Calculated properties

At the HSEsol level, GaBi8Ag7Cs16Br48 (R-3) shows a density of 4.96 g/cm^3.
According to DFT-r2SCAN, La5Nd2O10 (lanthanum neodymium oxide) (R-3m) has an atomic volume of 16.4 Å³/atom.
At the DFT-HSE06 level, Ca3CdO4 (P4/nmm) shows a computed bandgap of 2.02 eV.
According to DFT-HSE06, CsDyTe4 (cesium dysprosium telluride) (P4/nbm) (remark: 4f levels left out) has a computed smallest direct gap of 1.49 eV and a computed band gap with SOC of 0.64 eV.
At the DFT-HSE06 level, NiTi7V7O28P (P1) (remark: the magnetic order is undecided) shows a largest site-resolved magnetic moment of 1.70 μB, a μ0M of 0.09 T and an energy advantage of parallel spin alignment over the best alternative arrangement of -3 meV per magnetic atom.
At the DFT-r2SCAN level, ScSi2 (scandium silicide) (Cmcm) shows an incompressibility of 94 GPa.
At the DFT-r2SCAN level, Re3W5Ta4C8N4 (Imm2) shows a net spin moment of 0.00 μ_B/atom.
At the DFT-r2SCAN level, CsRbMg2P2 (cesium rubidium magnesium phosphide) (P4/nmm) shows an atomic volume of 28.0 Å³/atom.